Simulation summary

PET-MAD-S 1.6+D3(BJ) (machine-learned potential) predicts that ordered Hf0.5Zr0.5I4 (P2, monoclinic) (remark: without LO-TO splitting) has a highest zone-center phonon of 222 cm⁻¹.

Experimentally, AlTa3C2 (P63/mmc) has a = 3.09, c = 19.15 Å (MAX phase) and a density of 12.2 g/cm³ (theoretical density from lattice parameters). DFT (r2SCAN) predicts that AlTa3C2 MAX phase has a lattice constant a of 3.090 Å, a lattice constant c of 19.21 Å, a density of 12.41 g/cm³ and a mean distance to the nearest neighbour of 2.303 Å.

DFT (PBE) gives Zn6AgAu (R-3m, rhombohedral) (P = 2.5 GPa) a density of states within about 0.2 eV of the Fermi level of 0.208 states/eV per atom.

DFT (PBE) predicts that IrAl5Cu (P-6m2) has a volume of 15.2 Å³ per atom.